Computed values

K3Cu3P2 (R-3m), carriers: electrons / a thermal average over PBEsol's bands (fitted to HSE06's) / electron conductivity mass m*c 0.44 m_0
K2LiP (Cmcm) / a thermal average over PBEsol's bands (fitted to HSE06's) / electron conductivity mass m*c 0.24 m_0